Computed values

DFT-r2SCAN run on amorphous InGaZnO4 (cooled at 270 K/ps), In atom (bonded to 5 O; 2.80 Å from the defect) at interstitial H (charge -1; as H on metal; nearest metals In at 1.8 Å, In at 2.8 Å, Zn at 3.1 Å, Ga at 3.1 Å and Zn at 3.3 Å) (remark: not checked against measurements; a learned potential made the glass; usually not the lowest form at this charge; without the cell's charged background, about 0.2 eV higher per unit of positive charge; with the core hole its sign may differ) finished: initial-state In 1s binding-energy shift (relative to its element's mean in the defect-free film) = 0.41 eV, initial-state In 1s binding-energy shift (relative to the same atom without the defect) = 0.11 eV